Computed values

* tetragonal Zn3Hg2S4Se (#119): r2SCAN electron effective mass 0.11 m_0
* tetragonal Rb2SnClBr5 (#107): SCAN+rVV10 electron effective mass 0.34 m_0
* S (Pnnm): rev-vdW-DF2 electron effective mass 0.60 m_0
* rhombohedral TiSHCl (#160): HSE06+D3(BJ) electron effective mass 1.34 m_0
* monoclinic RbZn2Cl5 (#5): PBEsol electron effective mass 0.43 m_0
* triclinic C5H9NO6S (#2), uniaxially strained by +1.5% along [001]: r2SCAN+D3(BJ) (remark: doubtful) electron effective mass 4.52 m_0
* monoclinic Mg4S2I3Br (#8): HSE06+D3(BJ) (remark: doubtful) electron effective mass 0.40 m_0
* tetragonal CsKCa2As2 (#99): MVS electron effective mass 0.31 m_0
* monoclinic Ca3V2O8 (#12), uniaxially strained by -2.25% along [010]: PBEsol electron effective mass 1.88 m_0
* Ca2AgBiTe4 (P2/m): PBEsol (remark: doubtful) electron effective mass 0.18 m_0
* monoclinic LiAgHgSnS3Te (#8): r2SCAN electron effective mass 0.15 m_0
* triclinic C16H20Te2 (#2): LDA (remark: doubtful) electron effective mass 2.02 m_0
* orthorhombic Ba3SrGe2O8 (#38): BEEF-vdW electron effective mass 0.43 m_0
* orthorhombic Ge4SeTe3 (#26): r2SCAN+rVV10 electron effective mass 0.20 m_0
* monoclinic CdScAlS2Te2 (#5): r2SCAN electron effective mass 0.88 m_0
* rhombohedral Cu3AuS2 (#155), uniaxially strained by +1.5% along [0001]: PBEsol electron effective mass 0.56 m_0
* 21R-SiC (R3m), at 8 GPa: r2SCAN electron effective mass 0.48 m_0; vs observed: SiC (α, wurtzite, P63mc) at ambient pressure: electron mass 0.6 m_e
* orthorhombic Ca4GaTaO8 (#65): mBJ (remark: doubtful) electron effective mass 1.35 m_0
* tetragonal MgAg2ZrSe4 (#82), +3.6% equibiaxial strain in (001): HSE06 electron effective mass 0.72 m_0
* monoclinic C2H12N12O4 (#15), at p = 4 GPa: LDA electron effective mass 8.72 m_0
* rhombohedral SrZnSi2O6 (#148): LDA electron effective mass 0.52 m_0
* orthorhombic LaTaN2O (#69), uniaxially strained by -3% along [100]: HSE06 (remark: doubtful) electron effective mass 0.29 m_0
* AlIn2Ga2N5 (Immm): r2SCAN (remark: doubtful) electron effective mass 0.26 m_0
* orthorhombic C16H8Se3 (#19): rVV10 electron effective mass 3.17 m_0
* trigonal MgHgCdTe3 (#156): GLLB-SC electron effective mass 0.07 m_0
* monoclinic Li2SiSe3 (#9): HSE06 (remark: doubtful) electron effective mass 0.98 m_0
* KVSe2 (P63/mmc): SG4 electron effective mass 0.99 m_0
* rhombohedral Ga2Al3P5 (#160), uniaxially strained by +2.4% along [11-20]: PBEsol electron effective mass 0.35 m_0
* AgSeO3 (P21/m), on the lattice of AgTeO3: PBEsol (remark: doubtful) electron effective mass 1.68 m_0
* TiO2 (Pnma): PBEsol electron effective mass 2.17 m_0; vs observed: TiO2 (anatase, I41/amd): electron mass 1 m_e (approximate)
* Ba2ScBiPb2O9 (Cmmm): r2SCAN electron effective mass 0.44 m_0
* C9H8ClNO3 (P-1): LDA electron effective mass 3.64 m_0